crystal & case & functional & remark & closest bonding distance of adsorbate O to surface Ga [angstrom] & shortest hydrogen bond donated by the adsorbate's O-H group, H···Cl distance [angstrom] & largest change in O-H bond length on adsorption [angstrom] \\
\hline
OH on GaN(0001) covered by Cl at three-quarters of a monolayer, counted per top Ga atom & coverage 0.95 per nm², intact & r2SCAN+rVV10 & the slab has an unscreened polarization field; at best metastable, as a reacted form is lower in r2SCAN+rVV10 & 1.89 & 2.26 & 0.006 \\